La-doped layered hexagonal Al0.83Sc0.17N (4.17% of cation sites, layers held flat), stress-free, one quasi-random Al38Sc8La2N48 cell by r2SCAN+rVV10 => ECN of N 4.3, mean interatomic distance from N to its bonded neighbors 1.987 Å
wurtzite Al0.67Sc0.33N with Hf on 6.25% of the cation sites and compensating vacancies on 2.08% of the cation sites, stress-free, one quasi-random Al28Sc16Hf3N48 cell by r2SCAN+rVV10 => ECN of N 3.7, mean interatomic distance from N to its bonded neighbors 1.960 Å
Gd-doped rocksalt Al0.75Sc0.25N with 2.08% of the cation sites substituted, stress-free, one quasi-random Al35Sc12GdN48 cell by r2SCAN+rVV10 => ECN of N 5.8, mean interatomic distance from N to its bonded neighbors 2.084 Å
Zn-doped Al0.67Sc0.33N in the planar-constrained layered hexagonal phase (18.8% cation substitution, compensating vacancies at 6.25% of N sites), stress-free, one quasi-random Al23Sc16Zn9N45 cell by r2SCAN+rVV10 => ECN of N 4.5, mean interatomic distance from N to its bonded neighbors 2.016 Å
Y-doped rocksalt Al0.83Sc0.17N with 12.5% of the cation sites substituted, stress-free, one quasi-random Al34Sc8Y6N48 cell by r2SCAN+rVV10 => ECN of N 5.4, mean interatomic distance from N to its bonded neighbors 2.093 Å
Ca/Ti co-substituted wurtzite GaN with cation-site fractions of 4.17% Ca and 4.17% Ti, stress-free, one quasi-random Ga44Ca2Ti2N48 cell by r2SCAN+rVV10 => ECN of N 3.9, mean interatomic distance from N to its bonded neighbors 1.950 Å
B-doped layered hexagonal Al0.75Sc0.25N (8.33% of cation sites, layers held flat), clamped to the wurtzite phase's (0001) plane at -3% biaxial strain, one quasi-random Al32Sc12B4N48 cell by r2SCAN+rVV10 => ECN of N 2.8, mean interatomic distance from N to its bonded neighbors 1.759 Å
Ga-doped layered hexagonal Al0.75Sc0.25N (16.7% of cation sites, layers held flat), clamped to the wurtzite phase's (0001) plane at -3% biaxial strain, one quasi-random Al28Sc12Ga8N48 cell by r2SCAN+rVV10 => ECN of N 3.1, mean interatomic distance from N to its bonded neighbors 1.812 Å
ZrO2 in the monoclinic P21/c phase, V substituting on 12.5% of cation sites and N on 6.25% of anion sites, stress-free, one quasi-random Zr28V4O60N4 cell by r2SCAN+rVV10 => ECN of N 1.0, mean interatomic distance from N to its bonded neighbors 1.654 Å
wurtzite AlN with Mg on 8.33% of the cation sites and Ti on 8.33% of the cation sites, (0001) film at -3% biaxial strain, one quasi-random Al40Mg4Ti4N48 cell by r2SCAN+rVV10 => ECN of N 3.9, mean interatomic distance from N to its bonded neighbors 1.875 Å
Ca/Ta co-doped rocksalt AlN with 25% Ca and 12.5% Ta on the cation sites, stress-free, one quasi-random Al30Ca12Ta6N48 cell by r2SCAN+rVV10 => ECN of N 4.0, mean interatomic distance from N to its bonded neighbors 2.024 Å
Lu-substituted Al0.67Sc0.33N in the zinc blende structure, with a Lu cation site fraction of 12.5%, stress-free, one quasi-random Al26Sc16Lu6N48 cell by r2SCAN+rVV10 => ECN of N 3.8, mean interatomic distance from N to its bonded neighbors 1.983 Å
zinc blende AlN with Ca on 16.7% of the cation sites and V on 8.33% of the cation sites, stress-free, one quasi-random Al36Ca8V4N48 cell by r2SCAN+rVV10 => ECN of N 3.4, mean interatomic distance from N to its bonded neighbors 1.899 Å
zb-AlN:Be,Hf with Be on 16.7% and Hf on 16.7% of cation sites, stress-free, one quasi-random Al32Be8Hf8N48 cell by r2SCAN+rVV10 => ECN of N 3.9, mean interatomic distance from N to its bonded neighbors 1.904 Å
Zn/Mo co-doped rocksalt AlN with 6.25% Zn and 2.08% Mo on the cation sites, stress-free, one quasi-random Al44Zn3MoN48 cell by r2SCAN+rVV10 => ECN of N 5.9, mean interatomic distance from N to its bonded neighbors 2.027 Å
(Ca, Ti) co-doped layered hexagonal GaN with 16.7% Ca and 16.7% Ti on the cation sites, layers held flat, stress-free, one quasi-random Ga32Ca8Ti8N48 cell by r2SCAN+rVV10 => ECN of N 3.7, mean interatomic distance from N to its bonded neighbors 2.003 Å
Mg/V co-doped rocksalt AlN with 16.7% Mg and 8.33% V on the cation sites, stress-free, one quasi-random Al36Mg8V4N48 cell by r2SCAN+rVV10 => ECN of N 5.7, mean interatomic distance from N to its bonded neighbors 2.030 Å
wurtzite Ga0.75Sc0.25N containing 12.5 at.% boron relative to total cations, stress-free, one quasi-random Ga30Sc12B6N48 cell by r2SCAN+rVV10 => ECN of N 3.0, mean interatomic distance from N to its bonded neighbors 1.837 Å
antipolar Pbca polymorph of HfO2 containing 3.12% vanadium in its cation sublattice and 1.56% nitrogen in its anion sublattice, stress-free, one quasi-random Hf31VO63N cell by r2SCAN+rVV10 => ECN of N 1.0, mean interatomic distance from N to its bonded neighbors 1.637 Å
wurtzite Al0.67Sc0.33N containing 16.7 at.% gadolinium relative to total cations, stress-free, one quasi-random Al24Sc16Gd8N48 cell by r2SCAN+rVV10 => ECN of N 3.5, mean interatomic distance from N to its bonded neighbors 1.994 Å
wurtzite Al0.75Sc0.25N containing 8.33 at.% yttrium relative to total cations, (0001) film at +3% biaxial strain, one quasi-random Al32Sc12Y4N48 cell by r2SCAN+rVV10 => ECN of N 3.7, mean interatomic distance from N to its bonded neighbors 1.976 Å
Al0.75Sc0.25N, layered hexagonal, buckling suppressed by constraint, Zr dopant on 6.25% and compensating V_cation on 2.08% of cation sites, stress-free, one quasi-random Al32Sc12Zr3N48 cell by r2SCAN+rVV10 => ECN of N 4.4, mean interatomic distance from N to its bonded neighbors 2.004 Å
Mg/Zr co-substituted wurtzite GaN with cation-site fractions of 4.17% Mg and 4.17% Zr, stress-free, one quasi-random Ga44Mg2Zr2N48 cell by r2SCAN+rVV10 => ECN of N 4.0, mean interatomic distance from N to its bonded neighbors 1.954 Å
Zn/V co-doped rocksalt AlN with 33.3% Zn and 16.7% V on the cation sites, stress-free, one quasi-random Al24Zn16V8N48 cell by r2SCAN+rVV10 => ECN of N 5.3, mean interatomic distance from N to its bonded neighbors 2.037 Å
Zn/Zr co-doped rocksalt GaN with 16.7% Zn and 16.7% Zr on the cation sites, stress-free, one quasi-random Ga32Zn8Zr8N48 cell by r2SCAN+rVV10 => ECN of N 5.8, mean interatomic distance from N to its bonded neighbors 2.145 Å
Ca/Zr co-substituted wurtzite GaN with cation-site fractions of 4.17% Ca and 4.17% Zr, stress-free, one quasi-random Ga44Ca2Zr2N48 cell by r2SCAN+rVV10 => ECN of N 3.9, mean interatomic distance from N to its bonded neighbors 1.957 Å
wurtzite AlN with Mg on 16.7% of the cation sites and Ta on 8.33% of the cation sites, (0001) film at +3% biaxial strain, one quasi-random Al36Mg8Ta4N48 cell by r2SCAN+rVV10 => ECN of N 3.8, mean interatomic distance from N to its bonded neighbors 1.941 Å
Ga-doped layered hexagonal Al0.67Sc0.33N (16.7% of cation sites, layers held flat), clamped to the wurtzite phase's (0001) plane at -3% biaxial strain, one quasi-random Al24Sc16Ga8N48 cell by r2SCAN+rVV10 => ECN of N 3.1, mean interatomic distance from N to its bonded neighbors 1.835 Å
wurtzite Ga0.75Sc0.25N containing 4.17 at.% lanthanum relative to total cations, stress-free, one quasi-random Ga34Sc12La2N48 cell by r2SCAN+rVV10 => ECN of N 3.8, mean interatomic distance from N to its bonded neighbors 1.987 Å
Ga/La co-substituted wurtzite AlN with cation-site fractions of 16.7% Ga and 16.7% La, stress-free, one quasi-random Al32Ga8La8N48 cell by r2SCAN+rVV10 => ECN of N 3.5, mean interatomic distance from N to its bonded neighbors 1.932 Å
Zn/Hf co-substituted wurtzite AlN with cation-site fractions of 16.7% Zn and 16.7% Hf, (0001) film at +1% biaxial strain, one quasi-random Al32Zn8Hf8N48 cell by r2SCAN+rVV10 => ECN of N 3.8, mean interatomic distance from N to its bonded neighbors 1.943 Å
wurtzite Al0.67Sc0.33N containing 4.17 at.% yttrium relative to total cations, stress-free, one quasi-random Al30Sc16Y2N48 cell by r2SCAN+rVV10 => ECN of N 3.7, mean interatomic distance from N to its bonded neighbors 1.957 Å